At the r²SCAN+rVV10 level, the band of the O-C stretch of CH3 bonded to O (mixed with the Hf-O stretch of O bonded to C and Hf; the highest in wavenumber of 3 such; one mode per cell) at the reacting site after the step O-H* + Hf(OMe)4 → O-Hf(OMe)3* + MeOH on hydroxylated α-cristobalite SiO2(101) (single silanols, 4.9 OH/nm²) (A_cell = 1.6 nm²) (remark: not checked against measurements; the product may have lower forms) shows an absolute IR intensity A per cell (E-field perpendicular to the surface) of 170 km/mol.
According to DFT (PBEsol), the band of the Si-H stretch of SiH bonded to Ge and two Si (one mode per cell) at the reacting site before the step Cl* + H* → HCl(g) (at two bonded surface atoms (Ge-Cl and Ge-H)) on otherwise H-covered Si(110) (1.3 nm² cell) (remark: not checked against measurements) has an absolute IR intensity A per cell (E-field perpendicular to the surface) of 4.7 km/mol.
At the rev-vdW-DF2 level, the band of the bend of SiH bonded to two Cl and Ge (the higher in wavenumber of 2 such; one mode per cell) at the reacting site after the step SiH2Cl2(g) → SiHCl2* + H* (at two bonded surface atoms (bare Ge and bare Ge)) on H-terminated Ge(110) (apart from the reaction site) (A_cell = 1.4 nm²) (remark: not checked against measurements; the product may have lower forms) shows an absolute IR intensity A per cell (E-field perpendicular to the surface) of 0.0 km/mol.
According to r²SCAN+rVV10, the band of the scissor of CH2 bonded to C and N (mixed with the umbrella of CH3 bonded to N; the lower in wavenumber of 2 such; one mode per cell) at the reacting site after the step Hf(NEtMe)4 → Hf(NEtMe)3* + NEtMe* on pristine β-Si3N4(0001) (A_cell = 1.5 nm²) (remark: not checked against measurements; the product may have lower forms) has an absolute IR intensity A per cell (E-field perpendicular to the surface) of 0.0 km/mol.